Calculated properties

Q: What does PBE0-D3(BJ)/SMD//B3LYP-D4 with no outer waters and a literature proton hydration energy give for the aqueous equilibrium [Pt(C2HO4)(H2O)3]⁺ ⇌ [Pt(C2O4)(H2O)2] + H2O + H⁺ (ligand, in any protonation state: oxalate) (remark: the same calculation in ωB97M-V/SMD missed its lab check; the method's mean absolute error on like measurements is 4.1 log units)?
A: The acid dissociation constant (pKa) at 25 °C is -6.4.

Task: estimate the ωB97M-V/SMD//B3LYP-D4 with 12 explicit outer waters plus a DLPNO-CCSD(T) correction found without them result for the aqueous-phase deprotonation [Bi(C2H8N2)(H2O)5]³⁺ → [Bi(C2H8N2)(OH)(H2O)4]²⁺ + H⁺ (ligand, in any protonation state: ethylenediamine) (remark: the same calculation in ωB97M-V/SMD missed its lab check; the method's mean absolute error on like measurements is 1.9 log units).
Answer: acid dissociation constant (pKa) at 25 °C -0.8

Q: What does r2SCAN-D4/SMD//B3LYP-D4 with 12 explicit outer waters give for the dissociation of [La(C3H2O4)(H2O)8]⁺ into [La(C3H2O4)(OH)(H2O)6], H2O and H⁺ in water (ligand, in any protonation state: malonate) (remark: the same calculation in ωB97M-V/SMD missed its lab check; the method's mean absolute error on like measurements is 2.6 log units)?
A: The acid dissociation constant (pKa) at 25 °C is 10.3.

Task: estimate the r2SCAN-D4/SMD//B3LYP-D4 with 12 explicit outer waters result for the H⁺-releasing reaction of aqueous [Ce(C10H12N2O8)(H2O)2]⁻ to [Ce(C10H12N2O8)(OH)]²⁻ + H2O + H⁺ (ligand, in any protonation state: ethylenediaminetetraacetate) (remark: the same calculation in ωB97M-V/SMD missed its lab check; the method's mean absolute error on like measurements is 2.6 log units; Ce's f orbital was held fixed, which can move it by several kJ/mol).
Answer: acid dissociation constant (pKa) at 25 °C 9.6

Q: What does DLPNO-CCSD(T)/CBS//B3LYP-D4 plus ωB97M-V/SMD solvation with no outer waters and a literature proton hydration energy give for the aqueous-phase deprotonation step [Sn(C2O4)(OH)2(H2O)2] → [Sn(C2O4)(OH)3(H2O)]⁻ + H⁺ (ligand, in any protonation state: oxalate) (remark: the same calculation in ωB97M-V/SMD missed its lab check; the method's mean absolute error on like measurements is 4.4 log units)?
A: The acid dissociation constant (pKa) at 25 °C is 0.2.

Task: estimate the ωB97M-V/SMD//B3LYP-D4 with no outer waters and a literature proton hydration energy result for the aqueous equilibrium [Bi(C6H5O7)(H2O)4] ⇌ [Bi(C6H4O7)(H2O)3]⁻ + H2O + H⁺ (ligand, in any protonation state: citrate) (remark: this method missed its lab check; the method's mean absolute error on like measurements is 4.1 log units).
Answer: acid dissociation constant (pKa) at 25 °C 4.2 and ΔG° of reaction at 25 °C 23.9 kJ mol⁻¹

Task: estimate the ωB97M-V/C-PCM//B3LYP-D4 with no outer waters and a literature proton hydration energy result for the aqueous-phase deprotonation [Ga(C2H3N3)2(H2O)4]³⁺ → [Ga(C2H3N3)2(OH)(H2O)3]²⁺ + H⁺ (ligand, in any protonation state: 1,2,4-triazole) (remark: the same calculation in ωB97M-V/SMD missed its lab check).
Answer: acid dissociation constant (pKa) at 25 °C -8.0

Task: estimate the ωB97M-V/C-PCM//B3LYP-D4 with no outer waters and a literature proton hydration energy result for [Au(C2H4O2)(OH)(H2O)2]²⁺(aq) ⇌ [Au(C2H3O2)(OH)(H2O)2]⁺(aq) + H⁺(aq) (ligand, in any protonation state: acetate) (remark: the same calculation in ωB97M-V/SMD missed its lab check).
Answer: acid dissociation constant (pKa) at 25 °C -18.1

Q: What does LC-ωPBE-D3(BJ)/SMD//B3LYP-D4 with no outer waters and a literature proton hydration energy give for the aqueous deprotonation step [Zn(C10H13N2O8)]⁻ → [Zn(C10H12N2O8)]²⁻ + H⁺ (ligand, in any protonation state: ethylenediaminetetraacetate) (remark: the same calculation in ωB97M-V/SMD missed its lab check; the method's mean absolute error on like measurements is 4.1 log units)?
A: The acid dissociation constant (pKa) at 25 °C is 4.2.

Task: estimate the r2SCAN-D4/SMD//B3LYP-D4 with 12 explicit outer waters result for the aqueous deprotonation step [TaO(H3SiO4)(OH)3(H2O)]⁻ → [TaO(H2SiO4)(OH)3(H2O)]²⁻ + H⁺ (ligand, in any protonation state: silicate) (remark: the same calculation in ωB97M-V/SMD missed its lab check; the method's mean absolute error on like measurements is 2.6 log units).
Answer: acid dissociation constant (pKa) at 25 °C 7.3

Task: estimate the ωB97M-V/SMD//B3LYP-D4 with no outer waters and a literature proton hydration energy result for the H⁺-releasing reaction of aqueous [As(C3H2O4)(OH)4]⁻ to [AsO2(C3H2O4)(OH)]²⁻ + H2O + H⁺ (ligand, in any protonation state: malonate) (remark: this method missed its lab check; the method's mean absolute error on like measurements is 4.1 log units).
Answer: acid dissociation constant (pKa) at 25 °C 5.7 and ΔG° of reaction at 25 °C 32.7 kJ mol⁻¹

Task: estimate the PBE0-D3(BJ)/SMD//B3LYP-D4 with no outer waters and a literature proton hydration energy result for the dissociation of aqueous [Fe(C6H4O2)(H2O)4] into [Fe(C6H4O2)(OH)(H2O)2]⁻, H⁺ and H2O (ligand, in any protonation state: catecholate) (remark: the same calculation in ωB97M-V/SMD missed its lab check; the method's mean absolute error on like measurements is 4.1 log units).
Answer: acid dissociation constant (pKa) at 25 °C 12.0

Q: What does ωB97M-V/C-PCM//B3LYP-D4 with no outer waters and a literature proton hydration energy give for the aqueous equilibrium [Ce(C2HO4)(H2O)8]³⁺ ⇌ [Ce(C2O4)(H2O)6]²⁺ + 2 H2O + H⁺ (ligand, in any protonation state: oxalate) (remark: the same calculation in ωB97M-V/SMD missed its lab check)?
A: The acid dissociation constant (pKa) at 25 °C is -14.7.

Q: What does r2SCAN-D4/SMD//B3LYP-D4 with no outer waters and a literature proton hydration energy give for the aqueous speciation reaction [Mn(C6H6O7)(H2O)3] + H2O = [Mn(C6H5O7)(H2O)4]^- + H^+ (ligand, in any protonation state: citrate) (remark: the same calculation in ωB97M-V/SMD missed its lab check; the method's mean absolute error on like measurements is 4.0 log units)?
A: The acid dissociation constant (pKa) at 25 °C is 8.3.

Task: estimate the ωB97M-V/SMD//B3LYP-D4 with 12 explicit outer waters result for the aqueous deprotonation step [MoOF(OH)3(H2O)]⁻ → [MoOF(OH)4]²⁻ + H⁺ (remark: this method missed its lab check; the method's mean absolute error on like measurements is 1.6 log units).
Answer: acid dissociation constant (pKa) at 25 °C 9.7 and ΔG° of reaction at 25 °C 55.6 kJ mol⁻¹

Q: What does ωB97M-V/SMD//B3LYP-D4 with no outer waters and a literature proton hydration energy give for the aqueous equilibrium [Cr(C2H8N2)(H2O)4]³⁺ ⇌ [Cr(C2H8N2)(OH)(H2O)3]²⁺ + H⁺ (ligand, in any protonation state: ethylenediamine) (remark: this method missed its lab check; the method's mean absolute error on like measurements is 4.1 log units)?
A: The acid dissociation constant (pKa) at 25 °C is -4.0 and the ΔG° of reaction at 25 °C is -22.7 kJ mol⁻¹.

Q: What does ωB97M-V/SMD//B3LYP-D4 with 12 explicit outer waters give for the aqueous equilibrium [Co(C6H5O7)(H2O)3] ⇌ [Co(C6H4O7)(H2O)3]⁻ + H⁺ (ligand, in any protonation state: citrate) (remark: this method missed its lab check; the method's mean absolute error on like measurements is 1.6 log units)?
A: The acid dissociation constant (pKa) at 25 °C is 5.4 and the ΔG° of reaction at 25 °C is 30.6 kJ mol⁻¹.

Task: estimate the ωB97M-V/SMD//B3LYP-D4 with 12 explicit outer waters result for the dissociation of [Pd(C3H3O4)(H2O)3]⁺ into [Pd(C3H2O4)(H2O)2], H2O and H⁺ in water (ligand, in any protonation state: malonate) (remark: this method missed its lab check; the method's mean absolute error on like measurements is 1.6 log units).
Answer: acid dissociation constant (pKa) at 25 °C -0.9 and ΔG° of reaction at 25 °C -5.0 kJ mol⁻¹

Q: What does r2SCAN-D4/SMD//B3LYP-D4 with 12 explicit outer waters give for the dissociation step [Ce(C6H5O7)(H2O)5]⁺ = [Ce(C6H5O7)(OH)(H2O)4] + H⁺ (aqueous) (ligand, in any protonation state: citrate) (remark: the same calculation in ωB97M-V/SMD missed its lab check; the method's mean absolute error on like measurements is 2.6 log units)?
A: The acid dissociation constant (pKa) at 25 °C is 6.3.

Task: estimate the ωB97M-V/SMD//B3LYP-D4 with no outer waters and a literature proton hydration energy result for the dissociation of aqueous [Sn(C2H6O7P2)(H2O)3] into [Sn(C2H6O7P2)(OH)(H2O)]⁻, H⁺ and H2O (ligand, in any protonation state: 1-hydroxyethane-1,1-diphosphonate) (remark: this method missed its lab check; the method's mean absolute error on like measurements is 4.1 log units).
Answer: acid dissociation constant (pKa) at 25 °C -0.6 and ΔG° of reaction at 25 °C -3.2 kJ mol⁻¹

Task: estimate the ωB97M-V/C-PCM//B3LYP-D4 with no outer waters and a literature proton hydration energy result for the aqueous equilibrium [Pt(NH3)3(H2O)]²⁺ ⇌ [Pt(NH3)3(OH)]⁺ + H⁺ (remark: the same calculation in ωB97M-V/SMD missed its lab check).
Answer: acid dissociation constant (pKa) at 25 °C 1.8

Task: estimate the r2SCAN-D4/SMD//B3LYP-D4 with no outer waters and a literature proton hydration energy result for the dissociation step [Mg(H3SiO4)(H2O)5]⁺ = [Mg(H3SiO4)(OH)(H2O)4] + H⁺ (aqueous) (ligand, in any protonation state: silicate) (remark: the same calculation in ωB97M-V/SMD missed its lab check; the method's mean absolute error on like measurements is 4.0 log units).
Answer: acid dissociation constant (pKa) at 25 °C 12.2

Q: What does ωB97M-V/C-PCM//B3LYP-D4 with no outer waters and a literature proton hydration energy give for the reaction of [Y(C6H5O2)(H2O)6]²⁺ with H2O in water to give [Y(C6H4O2)(H2O)7]⁺ and H⁺ (ligand, in any protonation state: catecholate) (remark: the same calculation in ωB97M-V/SMD missed its lab check)?
A: The acid dissociation constant (pKa) at 25 °C is 2.1.